At the hybrid DFT (HSE06) level, the complex formed by platinum on a lattice site and a fluorine interstitial defect in Si (charge 0, spin 1/2, about Cs symmetry, nucleus: Si with 4 Si at 2.33 to 2.36 Å, 3.86 Å from the atom with the most spin, mean of 2 alike) (remark: sensitive to the k-mesh) shows a Voronoi spin population of the atom of 0.023 electrons, a s-orbital spin population in the atom's PAW sphere of 0.003 electrons, an integrated p spin density inside the atomic PAW sphere of 0.009 electrons and an integrated d spin density inside the atomic PAW sphere of 0.001 electrons.